DFT results

When MoZrHfS$_{6}$ (space group No. 149) is calculated with vdW-DF-cx (remark: doubtful: a missing or small moment may come from starting with too little spin, or none), the electronic density of states near the Fermi level (within about 0.4 eV) is 0.631 states/eV per atom.
When 4Hc-tantalum(IV) selenide (+1% biaxial (0001) strain at constant perpendicular cell length) is calculated with HLE17, the electronic density of states near the Fermi level (within about 0.4 eV) is 0.722 states/eV per atom.
We ran WC on ordered SnCdSe0.25S0.25Te1.5 (space group P-1) and found that its electronic density of states near the Fermi level (within about 0.4 eV) is 0.191 states/eV per atom.
When Ir$_{3}$Co$_{13}$ (space group No. 123) is calculated with PBEsol (remark: doubtful: it relaxed to a cell whose proportions differ from the given one's by over 8%), the electronic density of states near the Fermi level (within about 0.4 eV) is 1.436 states/eV per atom, the spin polarization near E$_{F}$ is -62.66 % and the largest single-site spin moment (m$_{max}$) is 1.881 Bohr magnetons.
We ran HSE06 on ordered Sn$_{0.5}$Ge$_{0.4375}$Si$_{0.0625}$ (space group No. 156) and found that its electronic density of states near the Fermi level (within about 0.4 eV) is 0.072 states/eV per atom.
We ran r²SCAN+rVV10 on Pt$_{2}$SnHfS$_{8}$ (space group No. 10) (+2% biaxial (001) strain at constant perpendicular cell length) and found that its electronic density of states near the Fermi level (within about 0.4 eV) is 0.201 states/eV per atom, its strain energy is 10.61 meV/atom and its mean in-plane stress σ$_{∥}$ (positive = tensile) is 3.880 GPa.
We ran r²SCAN+D3(BJ) on SnPt3Te8 (space group P-3m1) and found that its electronic density of states near the Fermi level (within about 0.4 eV) is 0.358 states/eV per atom.
We ran vdW-DF on NbSeS (space group No. 6) and found that its electronic density of states near the Fermi level (within about 0.4 eV) is 0.604 states/eV per atom.
We ran MS0 on LuMnRh2 (space group Pmmm) and found that its electronic density of states near the Fermi level (within about 0.4 eV) is 0.476 states/eV per atom and its largest single-site spin moment (m$_{max}$) is 4.056 Bohr magnetons.
We ran PBEsol on MnS2 (space group Fd-3m) (on the lattice of TiS2) and found that its electronic density of states near the Fermi level (within about 0.4 eV) is 0.335 states/eV per atom, its spin polarization near E$_{F}$ is -17.37 % and its largest single-site spin moment (m$_{max}$) is 2.857 Bohr magnetons. Measurements on unstrained MnS2 (pyrite, Pa-3) find an ordered moment of 5 μB (for Mn).
When Ti$_{5}$Sc$_{3}$N$_{8}$ (space group No. 166) is calculated with AM05, the electronic density of states near the Fermi level (within about 0.4 eV) is 0.354 states/eV per atom.
We ran LDA on Sn$_{2}$Ti (space group No. 70) (keeping the MoSn$_{2}$ lattice) and found that its electronic density of states near the Fermi level (within about 0.4 eV) is 0.727 states/eV per atom.